Calculated properties

rhombohedral LaNiO3, calcium substituting for lanthanum, substitution level 1/8 by HSE06 hybrid DFT (remark: doubtful: it includes the strain energy of another functional's geometry) -> ΔE_sub 3.4 eV
ordered Sn0.375Ge0.375Si0.25 (space group Pm, No. 6), indium substituting for tin (next to 1 Ge, 1 Si and 2 Sn), substitution level 1/12 by r2SCAN meta-GGA -> lattice constant a 7.300 Å, lattice constant b 4.169 Å, unit cell dimension c 14.10 Å, mean dopant–neighbour distance over the 4 closest atoms 2.654 Å, atomic volume change ΔΩ/Ω_0 -0.333 %
GaAl5P3As3 (space group Pm, No. 6) by r2SCAN meta-GGA -> lattice constant a 6.822 Å, lattice constant b 3.939 Å, unit cell dimension c 9.648 Å
CdSn3Se4 (space group R-3m) by HSE06 hybrid DFT -> theoretical band gap E_g 0.1 eV
Nb5W4Al (space group P4/mmm, No. 123), (101) surface plane, slab thickness = 9.5 Å by HSE06 hybrid DFT (remark: doubtful: it includes the strain energy of another functional's geometry) -> surface formation energy 3.3 J/m^2
Ba3Ru2NiO9 (space group P-3m1), Re substituting for Ru, 1 in 4 by r2SCAN meta-GGA (remark: not the ground state) -> lattice constant a 5.678 Å, unit cell dimension c 6.977 Å, mean dopant–neighbour distance over the 6 closest atoms 1.916 Å, atomic volume change ΔΩ/Ω_0 0.186 %
Mn4CuAl5 (space group P4/mmm, No. 123) by r2SCAN meta-GGA (remark: without LO-TO splitting) -> maximum zone-center phonon frequency (no LO-TO splitting) 324 cm⁻¹
ScAgGe (space group P-6m2, No. 187), (11-20) surface plane, slab thickness = 4.3 Å by r²SCAN+SOC -> average DOS within approximately ±0.2 eV of the Fermi level 0.610 states/eV per atom
TeSe2 (space group C2, No. 5), ultrathin sheet, 3L by DFT-LDA -> conduction band minimum below the vacuum level 4.2 eV
Hf5Sn3 (space group P63/mcm, No. 193), neutral tin self-interstitial, periodic cell with 32 atoms by DFT (PBEsol) -> average DOS within approximately ±0.4 eV of the Fermi level 0.522 states/eV per atom
Ge5S2SeTe2 (space group Cm), (010) surface, 4.0 Å film by DFT (PBEsol) -> surface formation energy 0.2 J/m^2
Y3RhPd2In2Sn (space group Amm2, No. 38) by PET-OMat-S (machine-learned potential) -> incompressibility 90 GPa
brownmillerite-type C2A, cerium substituting for calcium, substitution level 1/8 by DFT (PBEsol) -> lattice constant a 14.46 Å, lattice constant b 5.395 Å, unit cell dimension c 5.254 Å, mean dopant–neighbour distance over the 7 closest atoms 2.492 Å, atomic volume change ΔΩ/Ω_0 1.377 %
Ca2Rh6B (space group Fm-3m, No. 225), (111) surface plane, slab thickness = 18.7 Å by BEEF-vdW -> E_vac − E_F 4.2 eV
MgCuIn4 (space group I4/mcm, No. 140), gold substituting for copper, substitution level 1/4 by r2SCAN meta-GGA -> ΔE_sub -0.9 eV
Cr4N (space group Fdd2), (110) surface, 9.4 Å film by GAM -> E_vac − E_F 3.7 eV
ZrNbAl4 (space group F-43m, No. 216), scandium substituting for zirconium, substitution level 1/4 by OFR2 -> average DOS within approximately ±0.4 eV of the Fermi level 0.380 states/eV per atom
ordered In0.5Al0.5P0.75As0.25 (space group Cmm2, No. 35) by B1WC -> theoretical largest gap near E_F 2.004 eV, theoretical highest occupied to lowest unoccupied eigenvalue gap 2.004 eV
V2Mn3CoSi2 (space group R3m), Ni substituting for Co, 1 in 4 by optB88-vdW -> average DOS within approximately ±0.4 eV of the Fermi level 0.595 states/eV per atom
Pd4Si (space group Fdd2) by r2SCAN meta-GGA -> average DOS within approximately ±0.4 eV of the Fermi level 0.423 states/eV per atom
FeCoN2 (space group P-4m2) by DFT-LDA -> average DOS within approximately ±0.4 eV of the Fermi level 0.603 states/eV per atom, energy of mixing ΔE_mix (reference states: CoN and FeN, both in space group F-43m) -21.18 meV atom⁻¹
Pt4CuSe8 (space group R-3m, No. 166) by BEEF-vdW -> average DOS within approximately ±0.4 eV of the Fermi level 0.243 states/eV per atom
Y4As3Te (space group Pmmm, No. 47), iodine substituting for tellurium, substitution level 1/4 by MS0 -> average DOS within approximately ±0.4 eV of the Fermi level 0.255 states/eV per atom
GaAl2As3 (space group Cmc21, No. 36), (010) surface plane, slab thickness = 10.4 Å by HSEsol (remark: doubtful: it includes the strain energy of another functional's geometry) -> surface formation energy 0.7 J/m^2
La6NiSn2 (space group P31m), neutral Sn vacancy, 27-atom cell, from the pure elements by DFT (PBEsol) -> energy of formation 2.8 eV
TaIr2Cu (space group P4/mmm, No. 123), hafnium substituting for tantalum, substitution level 1/8 by DFT-LDA (remark: doubtful: it includes the strain energy of another functional's geometry) -> ΔE_sub -1.3 eV
Y2IrNi3As4 (space group P-4m2), neutral Ir-on-Ni antisite (4-fold site), 30-atom cell by HSE06 hybrid DFT -> average DOS within approximately ±0.4 eV of the Fermi level 0.289 states/eV per atom
AuCu4 (space group I4/mmm) by EAM (force field) (remark: doubtful: it relaxed to a cell whose proportions differ from the given one's by over 8%) -> lowest optical phonon frequency at Γ (imaginary shown as negative) 84.79 cm⁻¹
PtGaS (space group P21, No. 4) by HSE06 hybrid DFT -> theoretical lowest direct bandgap 0.701 eV
NbW4S10 (space group Cm), neutral S vacancy (site 6 of 10), 30-atom cell, from the pure elements by PET-OMAD-S (machine-learned potential) (remark: doubtful: it includes the strain energy of another functional's geometry) -> energy of formation 3.5 eV
NaGeP (space group P63mc, No. 186), (11-20) surface plane, slab thickness = 5.4 Å by r²SCAN+rVV10 -> conduction band minimum below the vacuum level 2.9 eV
ordered FeAsSb0.25P0.75 (space group Cm, No. 8) by r2SCAN meta-GGA -> ΔH_f -0.2 eV/atom